Simulation summary

Zr-doped wurtzite ZnO with Zr on 4.17% of cation sites and charge-compensating vacancies on 4.17% of cation sites (zero pressure, single Zn₄₄Zr₂O₄₈ SQS realization, lowest switching path found with all atoms free to move independently, 48 f.u.) was studied in HSE06 on r²SCAN+rVV10 geometries, where its theoretical band gap (at the transition state) equals 2.39 eV.